Simulation summary

Within BEEF-vdW, K$_3$RbTl$_4$S$_4$ (potassium rubidium thallium sulfide) (space group P3m1) is found to have a hole mass (harmonic mean over directions) of 1.411 m_e and an energy of mixing from RbTlS and KTlS in the P3m1 structure of 0.640 meV/atom.
Within GGA-PBEsol, Rb$_4$OCl$_2$ (space group I4/mmm) (remark: doubtful) is found to have a hole mass (harmonic mean over directions) of 1.083 m_e.
Within GGA-PBEsol, CdHg$_2$ZnS$_4$ (cadmium mercury zinc sulfide) (space group R3m) (remark: doubtful: the gap is so narrow that the bands may be inverted) is found to have a hole mass (harmonic mean over directions) of 0.090 m_e.
Within r2SCAN meta-GGA, BeCdZn3Se5 (space group Imm2) is found to have a hole mass (harmonic mean over directions) of 0.326 m_e.